Calculated properties

[DFT-r2SCAN] Bi₂MoO₆ (space group No. 29): avg. Bader charge (Bi) = 2.01 e, avg. Bader charge (Mo) = 2.81 e, avg. Bader charge (O) = -1.14 e
[r2SCAN+rVV10] Na₃PaPu₃Se₈ (space group No. 166): on-site magnetic moment m_Pa = 0.88 μB, on-site magnetic moment m_Pu = 4.85 μB
[DFT-r2SCAN] YScPdAu (space group No. 38): CIE 1976 lightness = 77, CIE 1976 a* coordinate = 0.00, CIELAB yellow-blue coordinate b* = 9, CIELAB chroma = 9
[DFT-r2SCAN] SrPd3Sn2 (space group P6/mmm): Fermi-level density of states g(EF) in the presence of SOC = 0.49 per eV per atom
[DFT-r2SCAN] Y₃CuAg₂ (space group No. 123): avg. Bader charge (Y) = 1.56 e, avg. Bader charge (Cu) = -1.59 e, avg. Bader charge (Ag) = -1.55 e
[DFT-r2SCAN] TiRuRh₆ (space group No. 123): unsigned quadrupole coupling constant (QCC) of Ru = 22.4 MHz, Ru NQR frequency ν_NQR (highest line) = 6.72 MHz
[DFT-r2SCAN] HfAu₂Zn₈ (space group No. 71): density of states at the Fermi energy = 0.26 per eV per atom
[DFT-r2SCAN] Y₅Cu₂In (space group No. 140): minimum Cu–Cu interatomic distance = 2.80 angstrom, nearest-neighbour bond length d(Y–Cu) = 2.92 angstrom, nearest-neighbour bond length d(Y–In) = 3.30 angstrom